{"compound": "trigonal Zn4SSe3", "space_group": "P3m1", "system": "at 4.5 GPa", "method": "PET-OMat-S (machine-learned potential)", "remark": "without LO-TO splitting", "highest optical phonon frequency at Γ [cm^-1]": 326}
{"compound": "In2AlAsSb2", "space_group": "I-4m2", "method": "PBEsol", "wavenumber of the lowest-lying optical phonon at the Brillouin zone centre (negative if imaginary) [cm^-1]": 45.30}
{"compound": "PtAl3", "space_group": "Pm-3m", "method": "PBEsol", "density of states within about 0.2 eV of the Fermi energy [states/eV per atom]": 0.437, "⟨v_F⟩ [10⁵ m/s]": 6.767, "direction-averaged Drude plasma frequency [eV]": 7.302, "direction-averaged ρλ [10⁻¹⁶ Ω m²]": 7.993}
{"compound": "tetragonal BaPdN", "space_group": "P42/mmc", "method": "r²SCAN", "density [g/cc]": 6.789, "mean nearest-neighbor separation [Å]": 2.252, "unit-cell edge length a [Å]": 3.916, "c-axis length [Å]": 8.220, "avg. NN distance at the Pd site (2 neighbors) [Å]": 1.958}
{"compound": "orthorhombic WVCSi", "space_group": "Pmm2", "method": "LDA+SOC", "density of states within about 0.2 eV of the Fermi energy [states/eV per atom]": 0.610, "⟨v_F⟩ [10⁵ m/s]": 2.609}
{"compound": "HfV2C3", "space_group": "P-3m1", "method": "BEEF-vdW", "V/N [A^3/atom]": 10.2}
{"compound": "ScHf3Zr2", "space_group": "P-62m", "method": "rev-vdW-DF2", "V/N [A^3/atom]": 22.7}
{"compound": "monoclinic GaSb3SeTe5", "space_group": "Pm", "method": "rVV10", "formation energy [eV atom⁻¹]": -0.15}
{"compound": "tetragonal Pb2Si", "space_group": "I-4m2", "method": "PBEsol", "remark": "without LO-TO splitting", "highest optical phonon frequency at Γ [cm^-1]": 284}
{"compound": "B2 RhAl", "space_group": "Pm-3m", "system": "+2% uniaxial strain along [110]", "method": "r²SCAN", "density of states within about 0.2 eV of the Fermi energy [states/eV per atom]": 0.284, "⟨v_F⟩ [10⁵ m/s]": 5.553, "strain energy [meV per atom]": 4.731, "σ (uniaxial, tension positive) [GPa]": 5.711}
{"compound": "cubic KMgRhH6", "space_group": "F-43m", "method": "r²SCAN", "formation energy [eV atom⁻¹]": -0.28}
{"compound": "cubic TaMoCo4", "space_group": "F-43m", "system": "lattice fixed to that of HfMoCo4", "method": "r²SCAN", "mean nearest-neighbor separation [Å]": 2.494, "avg. NN distance at the Ta site (16 neighbors) [Å]": 2.799}